At the rev-vdW-DF2 level, Ge2Te3 in #12 shows a net spin moment of 0.00 μB per atom.
According to the Boltzmann equation for a metal (on r2SCAN's electron-phonon coupling, with PBEsol's spin-orbit correction), Sr4Pd5PtP6 in #71 has a r2SCAN electron mean free path at room temperature, including any spin-orbit correction of 5.4 nm, a phonon contribution to the electrical resistivity at room temperature at the r2SCAN level, with any spin-orbit coupling (SOC) correction included of 67.37 μΩ cm, a r2SCAN resistivity of a square wire of width 8 nm at room temperature, including any spin-orbit correction of 69.7 μΩ cm, a τ_Drude(300 K) of 9.0 fs, a ρ_max/ρ_min over directions (r2SCAN, SOC-corrected where applicable) of 2.56 and an electrical resistivity due to phonon scattering at room temperature in the direction of highest conductivity (r²SCAN plus any spin-orbit coupling correction) of 53.55 μΩ cm.